DFT results

crystal & system & method & remark & result \\
\hline
amorphous phase of In-Ga-Zn-O with 2:3:1 cation stoichiometry & O atom (bonded to 2 In and 1 Ga; 3.32 Å from the defect) at an O vacancy (charge 0; the missing O was bonded to 1 In, 1 Ga and 2 Zn; nearest metals Ga at 1.3 Å, Zn at 1.8 Å, Zn at 1.9 Å, In at 2.4 Å and In at 3.3 Å) & DFT-r2SCAN & such values missed their lab check; a learned potential made the glass & ¹⁷O quadrupole coupling constant (C_Q) 5.70 MHz; asymmetry parameter of the nuclear quadrupole interaction 0.64 \\
amorphous ternary oxide containing indium and zinc in a mole ratio of 1 to 5 & O atom (bonded to 1 In and 3 Zn; 2.72 Å from the defect) at interstitial H (charge -1; as H on metal; nearest metals Zn at 1.6 Å, In at 1.9 Å, Zn at 2.2 Å, Zn at 3.1 Å and In at 3.2 Å) & LAK on r²SCAN geometries & such values missed their lab check; a learned potential made the glass; usually not the lowest form at this charge; includes a lasting rearrangement of the glass & ¹⁷O quadrupole coupling constant (C_Q) 1.56 MHz \\
amorphous In-Ga-Zn oxide (In:Ga:Zn = 3:2:1) & O atom (bonded to 2 In and 2 Ga at 1.90 to 2.54 Å), defect-free, quenched sample 7 & LAK on r²SCAN geometries & such values missed their lab check; a learned potential made the glass & ¹⁷O quadrupole coupling constant (C_Q) -2.75 MHz \\
amorphous ternary oxide containing indium and zinc in a mole ratio of 1 to 3 & O atom (bonded to 2 In and 1 Zn; to 3 In without the defect; 2.20 Å from the defect) at an O vacancy holding one H (charge +1; as H on metal; the missing O was bonded to 1 In and 3 Zn; nearest metals In at 1.8 Å, Zn at 2.1 Å, Zn at 2.2 Å, Zn at 2.2 Å and In at 3.3 Å) & LAK on r²SCAN geometries & such values missed their lab check; a learned potential made the glass & ¹⁷O quadrupole coupling constant (C_Q) 3.26 MHz \\
amorphous ternary oxide containing indium and gallium in a mole ratio of 2 to 1 & O atom (bonded to 2 In and 1 Ga; 3.02 Å from the defect) at an O vacancy with one H 4.1 Å away (charge -1; as H on metal; the missing O was bonded to 1 In and 2 Ga; the metals nearest to the vacant site are In at 1.6 Å, In at 1.6 Å, In at 2.9 Å, In at 3.2 Å and Ga at 3.5 Å) & DFT-r2SCAN & such values missed their lab check; a learned potential made the glass; metals trap two of the electrons, and in HSE06 such forms are almost never as stable as charge +1 & ¹⁷O quadrupole coupling constant (C_Q) 4.47 MHz; asymmetry parameter of the nuclear quadrupole interaction 0.50 \\
amorphous ternary oxide containing gallium and zinc in a mole ratio of 5 to 1 & O atom (neighbours Ga at 1.77 Å (which has 4 O), Ga at 1.90 Å (5 O); 3.57 Å from the defect) at an O vacancy holding one H (charge -1; as H on metal; the missing O was bonded to 3 Ga; nearest metals Ga at 1.6 Å, Ga at 2.1 Å, Ga at 2.2 Å, Zn at 3.2 Å and Ga at 3.6 Å) & DFT-r2SCAN & such values missed their lab check; a learned potential made the glass; metals trap two of the electrons & ¹⁷O quadrupole coupling constant (C_Q) -6.64 MHz; asymmetry parameter of the nuclear quadrupole interaction 0.28 \\
amorphous phase of In-Ga-Zn-O with 2:1:3 cation stoichiometry & O atom (bonded to 1 In, 1 Ga and 1 Zn; 3.00 Å from the defect) at an O vacancy holding one H (charge -1; as H on metal; the missing O was bonded to 2 In and 2 Zn; nearest metals In at 1.4 Å, In at 2.3 Å, Zn at 2.4 Å, Zn at 3.1 Å and Zn at 3.1 Å) & LAK on r²SCAN geometries & such values missed their lab check; a learned potential made the glass; it may ionize in a larger cell; metals trap two of the electrons, and in HSE06 such forms are almost never as stable as charge +1 & ¹⁷O quadrupole coupling constant (C_Q) 4.49 MHz \\
a-InGaZnO$_{4}$ at a low density of 4.75 g/cm³ & O atom (bonded to 1 In and 2 Ga; 2.98 Å from the defect) at an O vacancy with one H 4.3 Å away (charge +1; as H on metal; the missing O was bonded to 2 In and 1 Ga; the metals nearest to the vacant site are Ga at 1.9 Å, In at 2.4 Å, In at 2.9 Å, Zn at 3.3 Å and Zn at 4.0 Å) & LAK on r²SCAN geometries & such values missed their lab check; a learned potential made the glass & ¹⁷O quadrupole coupling constant (C_Q) 4.51 MHz \\
amorphous ternary oxide containing indium and zinc in a mole ratio of 5 to 1 & O atom (bonded to 3 In and 1 Zn; 3.10 Å from the defect) at an O vacancy holding one H (charge +1; as H on metal; the missing O was bonded to 1 In and 2 Zn; nearest metals Zn at 1.8 Å, Zn at 1.9 Å, In at 2.0 Å, In at 3.2 Å and In at 3.7 Å) & DFT-r2SCAN & such values missed their lab check; a learned potential made the glass & ¹⁷O quadrupole coupling constant (C_Q) 1.51 MHz; asymmetry parameter of the nuclear quadrupole interaction 0.33 \\
amorphous phase of In-Ga-Zn-O with 1:3:6 cation stoichiometry & O atom (neighbours Ga at 1.95 Å (which has 5 O), In at 2.10 Å (5 O), Zn at 2.13 Å (4 O), Zn at 2.13 Å (4 O); 3.1 Å from the defect) at an O vacancy holding one H (charge +1; as H on metal; the missing O was bonded to 3 In and 1 Zn; nearest metals In at 2.2 Å, In at 2.5 Å, Zn at 2.5 Å, In at 2.5 Å and In at 3.0 Å) & HSE06 on r²SCAN geometries & such values missed their lab check; a learned potential made the glass & ¹⁷O quadrupole coupling constant (C_Q) -2.28 MHz; asymmetry parameter of the nuclear quadrupole interaction 0.20 \\
amorphous phase of In-Ga-Zn-O with 1:1:2 cation stoichiometry & O atom (bonded to 1 In, 1 Ga and 2 Zn; 2.82 Å from the defect) at an O vacancy holding one H (charge +1; as H on metal; the missing O was bonded to 2 In and 2 Zn; nearest metals Zn at 1.7 Å, In at 2.2 Å, In at 2.5 Å, Zn at 2.7 Å and Ga at 3.2 Å) & HSE06 on r²SCAN geometries & such values missed their lab check; a learned potential made the glass & ¹⁷O quadrupole coupling constant (C_Q) -1.91 MHz \\
amorphous ternary oxide containing gallium and zinc in a mole ratio of 1 to 2 & O atom (bonded to 1 Ga and 3 Zn; 2.79 Å from the defect) at interstitial H (charge -1; as H on metal; nearest metals Zn at 1.7 Å, Ga at 1.7 Å, Ga at 2.7 Å, Zn at 2.8 Å and Zn at 3.1 Å) & HSE06 on r²SCAN geometries & such values missed their lab check; a learned potential made the glass; usually not the lowest form at this charge & ¹⁷O quadrupole coupling constant (C_Q) 1.76 MHz \\
amorphous ternary oxide containing gallium and zinc in a mole ratio of 2 to 1 & O atom (bonded to 2 Ga and 1 Zn; 2.56 Å from the defect) at an O vacancy (charge 0; the missing O was bonded to 3 Ga; nearest metals Ga at 1.4 Å, Ga at 1.9 Å, Ga at 2.7 Å, Zn at 3.2 Å and Ga at 3.5 Å) & DFT-r2SCAN & such values missed their lab check; a learned potential made the glass; the sign means little, as η is near 1 & ¹⁷O quadrupole coupling constant (C_Q) 4.62 MHz; asymmetry parameter of the nuclear quadrupole interaction 0.92 \\
amorphous phase of In-Ga-Zn-O with 1:1:4 cation stoichiometry & O atom (neighbours Zn at 1.96 Å (which has 4 O), Zn at 2.04 Å (4 O), Zn at 2.05 Å (4 O), In at 2.14 Å (5 O); 2.43 Å from the defect) at an O vacancy (charge +2; the missing O was bonded to 1 In and 3 Zn; nearest metals Zn at 1.8 Å, Zn at 2.0 Å, Zn at 2.2 Å, In at 2.4 Å and Ga at 3.5 Å) & LAK on r²SCAN geometries & such values missed their lab check; a learned potential made the glass; the sign means little, as η is near 1 & ¹⁷O quadrupole coupling constant (C_Q) -1.96 MHz; asymmetry parameter of the nuclear quadrupole interaction 0.76 \\
amorphous Ga2O3 & O atom (bonded to 3 Ga; 3.92 Å from the defect) at an O vacancy holding one H (charge -1; as H on metal; the missing O was bonded to 3 Ga; nearest metals Ga at 1.4 Å, Ga at 1.5 Å, Ga at 2.6 Å, Ga at 2.8 Å and Ga at 3.4 Å) & HSE06 on r²SCAN geometries & such values missed their lab check; a learned potential made the glass; the structure isn't a minimum in HSE06; metals trap two of the electrons & ¹⁷O quadrupole coupling constant (C_Q) -4.66 MHz \\
amorphous ternary oxide containing gallium and zinc in a mole ratio of 1 to 1 & O atom (bonded to 1 Ga and 2 Zn at 1.78 to 1.92 Å), defect-free, quenched sample 4 & LAK on r²SCAN geometries & such values missed their lab check; a learned potential made the glass; the sign means little, as η is near 1 & ¹⁷O quadrupole coupling constant (C_Q) -3.40 MHz \\
amorphous ternary oxide containing indium and gallium in a mole ratio of 1 to 2 & O atom (bonded to 2 In and 1 Ga; 2.94 Å from the defect) at an O vacancy holding two H (charge 0; as two H on metals; the missing O was bonded to 1 In and 2 Ga; nearest metals Ga at 2.0 Å, Ga at 2.2 Å, In at 2.3 Å, Ga at 2.8 Å and Ga at 3.5 Å) & LAK on r²SCAN geometries & such values missed their lab check; a learned potential made the glass & ¹⁷O quadrupole coupling constant (C_Q) 3.85 MHz \\
amorphous In-Ga-Zn oxide (In:Ga:Zn = 1:4:1) & O atom (bonded to 1 In and 2 Ga; to 2 In and 2 Ga without the defect; 2.52 Å from the defect) at an O vacancy (charge +2; the missing O was bonded to 3 Ga; nearest metals Ga at 2.3 Å, Ga at 2.3 Å, Ga at 2.9 Å, Zn at 3.0 Å and Ga at 3.0 Å) & HSE06 on r²SCAN geometries & such values missed their lab check; a learned potential made the glass; includes a lasting rearrangement of the glass & ¹⁷O quadrupole coupling constant (C_Q) 4.70 MHz \\
amorphous ternary oxide containing indium and gallium in a mole ratio of 1 to 5 & O atom (neighbours Ga at 1.81 Å (which has 4 O), Ga at 1.89 Å (5 O), Ga at 2.00 Å (4 O); 2.4 Å from the defect) at an O vacancy with one H 4.1 Å away (charge +1; as H on metal; the missing O was bonded to 3 Ga; the metals nearest to the vacant site are Ga at 2.2 Å, Ga at 2.6 Å, Ga at 2.9 Å, Ga at 3.1 Å and Ga at 3.1 Å) & HSE06 on r²SCAN geometries & such values missed their lab check; a learned potential made the glass & ¹⁷O quadrupole coupling constant (C_Q) 4.03 MHz; asymmetry parameter of the nuclear quadrupole interaction 0.75 \\
amorphous In-Ga-Zn oxide (In:Ga:Zn = 1:2:1) & O atom (bonded to 1 In, 1 Ga and 1 Zn; 3.88 Å from the defect) at interstitial H (charge +1; as a hydroxyl; nearest metals Ga at 2.4 Å, Ga at 2.5 Å, Zn at 2.9 Å, In at 3.1 Å and Ga at 3.2 Å) & LAK on r²SCAN geometries & such values missed their lab check; a learned potential made the glass & ¹⁷O quadrupole coupling constant (C_Q) 4.80 MHz \\
amorphous In-Ga-Zn oxide (In:Ga:Zn = 1:3:2) & O atom (bonded to 2 Ga and 1 Zn; 3.84 Å from the defect) at an O vacancy (charge +2; the missing O was bonded to 2 Ga and 1 Zn; nearest metals Ga at 1.9 Å, Zn at 2.6 Å, Ga at 2.6 Å, Ga at 3.3 Å and Zn at 3.4 Å) & DFT-r2SCAN & such values missed their lab check; a learned potential made the glass; the sign means little, as η is near 1 & ¹⁷O quadrupole coupling constant (C_Q) -3.95 MHz; asymmetry parameter of the nuclear quadrupole interaction 0.91 \\
amorphous ternary oxide containing indium and gallium in a mole ratio of 1 to 1 & O atom (bonded to 3 Ga; 3.76 Å from the defect) at an O vacancy holding one H (charge +1; as H on metal; the missing O was bonded to 1 In and 2 Ga; nearest metals Ga at 1.9 Å, In at 2.3 Å, Ga at 2.8 Å, In at 3.5 Å and In at 3.6 Å) & LAK on r²SCAN geometries & such values missed their lab check; a learned potential made the glass & ¹⁷O quadrupole coupling constant (C_Q) 4.51 MHz \\
amorphous ternary oxide containing indium and zinc in a mole ratio of 2 to 1 & O atom (bonded to 2 In and 2 Zn; 3.55 Å from the defect) at an O vacancy (charge 0; the missing O was bonded to 3 In; nearest metals In at 1.7 Å, In at 2.1 Å, In at 3.4 Å, In at 3.6 Å and In at 3.8 Å) & LAK on r²SCAN geometries & such values missed their lab check; a learned potential made the glass; it may ionize in a larger cell; the sign means little, as η is near 1 & ¹⁷O quadrupole coupling constant (C_Q) 3.29 MHz \\
amorphous ternary oxide containing indium and zinc in a mole ratio of 1 to 2 & O atom (bonded to 1 In and 3 Zn; 3.72 Å from the defect) at an O vacancy (charge +2; the missing O was bonded to 1 In and 3 Zn; nearest metals Zn at 2.1 Å, Zn at 2.3 Å, In at 2.6 Å, Zn at 2.9 Å and Zn at 2.9 Å) & DFT-r2SCAN & such values missed their lab check; a learned potential made the glass; the sign means little, as η is near 1 & ¹⁷O quadrupole coupling constant (C_Q) -2.21 MHz; asymmetry parameter of the nuclear quadrupole interaction 0.93 \\